Computed values

With DFT (LDA), we obtain for a neutral Si antisite on the N site in willemite-II Si3N4 (I-43d, #220) (28-atom cell) a total magnetic moment per cell of 0.999 μB and a largest atomic spin magnetic moment of 0.169 μB.
With DFT-PBE, we obtain for a substitutional Al impurity at the In site in Fe2Co4InSb (R-3m, #166) (1 in 4) a total magnetic moment per cell of 45.12 μB and a largest atomic spin magnetic moment of 2.950 μB.
Calculations on a neutral S antisite on the Al site (next to 1 Al and 3 Se) in ordered AlSe0.5S0.5 (P-6m2, #187) (72-atom cell) with DFT-HSE06 (remark: doubtful) yield a total magnetic moment per cell of 1 μB and a largest atomic spin magnetic moment of 0.357 μB.
Calculations on a neutral As vacancy (next to 2 Ga and 2 In) in GaIn3PAs3 (Amm2) (32-atom cell) with DFT (LDA) (remark: doubtful) yield a total magnetic moment per cell of 0.318 μB and a largest atomic spin magnetic moment of 0.030 μB.